Calculations on an isolated sheet of CdI$_{2}$ (in-plane ε$_{xx}$ = ε$_{yy}$ = -1%) with PW91 yield an ionization potential of 6.38 eV.
With HSE06@PBE, we obtain for an isolated sheet of Bi$_{4}$GeSnTe$_{8}$ (uniaxially strained in-plane by +3%, normal to a shortest lattice vector) an ionization potential of 5.22 eV.
With HSE06, we obtain for a sheet of CdSn2O3 (on the lattice of MgSn2O3) an ionization potential of 5.24 eV.
Calculations on an isolated sheet of MoSeTe with PBE (remark: doubtful) yield an ionization potential of 4.13 eV.